Computed values

* N3ScW (space group R3c), Cd interstitial (Cd_i): r²SCAN (remark: with one Sc atom pushed out of its site) volume change on inserting one Cd atom 21.1 Å^3
* ordered PbZr0.5Ti0.5O3 (space group P4mm), Cd interstitial (Cd_i): r²SCAN volume change on inserting one Cd atom 18.6 Å^3, change in total magnetization of the cell upon insertion of one Cd atom 1.82 μB
* ScAl3N4 (space group Cm), interstitial Cd: r²SCAN volume change on inserting one Cd atom 26.3 Å^3, change in total magnetization of the cell upon insertion of one Cd atom 0.00 μB